Computed values

We ran scalar-relativistic r²SCAN on an isolated pair of neutral H and Hg atoms (lowest electronic state found, spin-unrestricted) and found that its net number of unpaired spins at a separation of 0.07 Å is 1, its net number of unpaired spins at a separation of 0.1 Å is 1, its net number of unpaired spins at a separation of 0.125 Å is 1, its net number of unpaired spins at a separation of 0.15 Å is 1, its net number of unpaired spins at a separation of 0.2 Å is 1 and its net number of unpaired spins at a separation of 0.25 Å is 1.
We ran scalar-relativistic LDA on an isolated pair of neutral Sb and Lu atoms (lowest electronic state found, spin-unrestricted) (remark: unlike r2SCAN's) and found that its net number of unpaired spins at a separation of 1.3 Å is 0.00 and its net number of unpaired spins at a separation of 1.4 Å is 0.00.
When an isolated system of one neutral neon atom and one neutral ruthenium atom (lowest-energy spin-unrestricted solution found) is calculated with scalar-relativistic ωB97M-V (remark: unlike r2SCAN's), the net number of unpaired spins at a separation of 1.8 Å is 2.
When an isolated pair of neutral H and In atoms (lowest electronic state found, spin-unrestricted) is calculated with scalar-relativistic r²SCAN, the net number of unpaired spins at a separation of 1.2 Å is 0.00, the net number of unpaired spins at a separation of 1.3 Å is 0.00 and the net number of unpaired spins at a separation of 1.4 Å is 0.00.
When an isolated pair of neutral As and Ta atoms (lowest electronic state found, spin-unrestricted) is calculated with scalar-relativistic MP2 (remark: unlike r2SCAN's), the net number of unpaired spins at a separation of 1.3 Å is 2, the net number of unpaired spins at a separation of 1.5 Å is 0.00 and the net number of unpaired spins at a separation of 2.2 Å is 0.00.
We ran scalar-relativistic ωB97M-V on an isolated system of one neutral selenium atom and one neutral rhenium atom (lowest-energy spin-unrestricted solution found) (remark: unlike r2SCAN's) and found that its net number of unpaired spins at a separation of 2 Å is 3.
We ran scalar-relativistic Hartree-Fock on an isolated system of one neutral nitrogen atom and one neutral yttrium atom (lowest-energy spin-unrestricted solution found) (remark: unlike r2SCAN's) and found that its net number of unpaired spins at a separation of 0.8 Å is 0.00, its net number of unpaired spins at a separation of 0.9 Å is 2, its net number of unpaired spins at a separation of 1 Å is 2 and its net number of unpaired spins at a separation of 1.5 Å is 2.
We ran scalar-relativistic MP2 on an isolated system of one neutral zinc atom and one neutral xenon atom (lowest-energy spin-unrestricted solution found) (remark: unlike r2SCAN's) and found that its net number of unpaired spins at a separation of 0.6 Å is 2 and its net number of unpaired spins at a separation of 0.7 Å is 0.00.
We ran scalar-relativistic MP2 on an isolated system of one neutral beryllium atom and one neutral nickel atom (lowest-energy spin-unrestricted solution found) (remark: unlike r2SCAN's) and found that its net number of unpaired spins at a separation of 0.25 Å is 0.00, its net number of unpaired spins at a separation of 0.3 Å is 0.00, its net number of unpaired spins at a separation of 0.35 Å is 0.00, its net number of unpaired spins at a separation of 0.4 Å is 0.00, its net number of unpaired spins at a separation of 0.45 Å is 0.00 and its net number of unpaired spins at a separation of 0.5 Å is 0.00.
We ran scalar-relativistic r²SCAN on an isolated system of one neutral zinc atom and one neutral cesium atom (lowest-energy spin-unrestricted solution found) and found that its net number of unpaired spins at a separation of 2.2 Å is 1, its net number of unpaired spins at a separation of 2.4 Å is 1, its net number of unpaired spins at a separation of 2.6 Å is 1, its net number of unpaired spins at a separation of 2.8 Å is 1, its net number of unpaired spins at a separation of 3 Å is 1 and its net number of unpaired spins at a separation of 3.25 Å is 1.
When an isolated system of one neutral selenium atom and one neutral antimony atom (lowest-energy spin-unrestricted solution found) is calculated with scalar-relativistic PBE0 (remark: unlike r2SCAN's), the net number of unpaired spins at a separation of 0.45 Å is 3, the net number of unpaired spins at a separation of 0.6 Å is 1 and the net number of unpaired spins at a separation of 0.7 Å is 1.
When an isolated pair of neutral B and Cu atoms (lowest electronic state found, spin-unrestricted) is calculated with scalar-relativistic r²SCAN, the net number of unpaired spins at a separation of 0.1 Å is 2, the net number of unpaired spins at a separation of 0.125 Å is 2, the net number of unpaired spins at a separation of 0.15 Å is 2, the net number of unpaired spins at a separation of 0.2 Å is 2, the net number of unpaired spins at a separation of 0.25 Å is 2 and the net number of unpaired spins at a separation of 0.3 Å is 2.
When an isolated pair of neutral Rh and Ta atoms (lowest electronic state found, spin-unrestricted) is calculated with scalar-relativistic r²SCAN, the net number of unpaired spins at a separation of 0.35 Å is 2, the net number of unpaired spins at a separation of 0.45 Å is 4, the net number of unpaired spins at a separation of 0.5 Å is 4, the net number of unpaired spins at a separation of 0.6 Å is 4, the net number of unpaired spins at a separation of 0.7 Å is 4 and the net number of unpaired spins at a separation of 0.9 Å is 2.
We ran scalar-relativistic LDA on an isolated system of one neutral argon atom and one neutral nickel atom (lowest-energy spin-unrestricted solution found) (remark: unlike r2SCAN's) and found that its net number of unpaired spins at a separation of 2 Å is 0.00 and its net number of unpaired spins at a separation of 2.2 Å is 0.00.
We ran scalar-relativistic ωB97M-V on an isolated system of one neutral aluminum atom and one neutral rhodium atom (lowest-energy spin-unrestricted solution found) (remark: unlike r2SCAN's) and found that its net number of unpaired spins at a separation of 0.4 Å is 0.00, its net number of unpaired spins at a separation of 0.45 Å is 0.00 and its net number of unpaired spins at a separation of 1 Å is 0.00.
We ran scalar-relativistic Hartree-Fock on an isolated pair of neutral Fe and Cd atoms (lowest electronic state found, spin-unrestricted) (remark: unlike r2SCAN's) and found that its net number of unpaired spins at a separation of 1.5 Å is 6, its net number of unpaired spins at a separation of 1.6 Å is 6, its net number of unpaired spins at a separation of 1.8 Å is 6, its net number of unpaired spins at a separation of 2 Å is 6 and its net number of unpaired spins at a separation of 2.2 Å is 6.